orthorhombic TaTi₂W₂Mo intermetallic (Amm2) | LDA | calculated E_gap 0.0 eV